Simulation summary

We ran HSE06 on r2SCAN geometries on Zn2SnO4 (P4122) with Mo on 25% of the Sn sites (3.1×10²¹ cm⁻³) (periodic array of neutral dopants, at the undoped r2SCAN lattice, no spin-orbit coupling) (remark: not checked against measurements) and found that its shift of the valence band edge on doping (aligned at the host's cores) is -0.010 eV, its spectral weight kept by the valence band edge is 94 %, its share of the valence band edge on Mo is 0.5 %, its spin splitting of the valence band edge (minority minus majority) is 0.034 eV, its shift of the conduction band edge on doping (aligned at the host's cores) is 0.298 eV and its spectral weight kept by the conduction band edge is 89 %. When GaP (F-43m) with C on 6.25% of the Ga sites (1.5×10²¹ cm⁻³) (periodic array of neutral dopants, at the undoped r2SCAN lattice, no spin-orbit coupling) is calculated with LAK on r2SCAN geometries (remark: not checked against measurements), the shift of the valence band edge on doping (aligned at the host's cores) is -0.052 eV, the spectral weight kept by the valence band edge is 92 %, the share of the valence band edge on C is 0.9 % and the spin splitting of the valence band edge (minority minus majority) is 0.027 eV.